DFT results

formula & system & theory & remark & shortest Cl-Ru bond length between adsorbate and surface [angstrom] \\
\hline
Si(nPr)Cl3 adsorbed on Ru(0001), with a quarter layer of O in hcp hollows (2×2) & coverage 0.99 per nm², intact & rev-vdW-DF2 & at best metastable, as a reacted form is lower in r2SCAN+rVV10 & 2.62 \\